monoclinic zirconium oxide in #14, substitutional Ca on the Zr site complexed with substitutional N on the O site / DFT-HSE06 (remark: Ca_Zr–N_O(+5) may not be converged) / net spin moment (charge +5): 0 μB
rhombohedral lanthanum aluminum oxide, substitutional Mg on the Al site complexed with substitutional N on the O site / DFT-HSE06 (remark: Mg_Al–N_O(+1) is lower with its parts further apart) / net spin moment (charge +1): 1 μB
α-quartz germanium oxide in #152, substitutional P on the Ge site complexed with the H interstitial / DFT-HSE06 / net spin moment (charge +2): 0 μB